DFT results

| Compound | Case | Theory | Remark | E$_{t}$ − E$_{v}$ (+1/0), a-InGaZnO$_{4}$ [eV] |
|---|---|---|---|---|
| near-interface oxygen vacancy in a-Al$_{2}$O$_{3}$/a-InGaZnO$_{4}$ | 4.3 Å into the amorphous Al2O3 from interface 1, at a site bonded to 4 Al | HISS | one site in one model; one charge is only metastable; the same calculation in HSE06 missed its lab check | 4.75 |
| an O vacancy near the interface of amorphous SiO2 on amorphous InGaZnO4 | 0.3 Å into the amorphous SiO2 from interface 1, at a site bonded to 1 In + 1 Si + 1 Zn | r2SCAN | one site in one model; a metastable level in HSE06; the same calculation in HSE06 missed its lab check | 1.47 |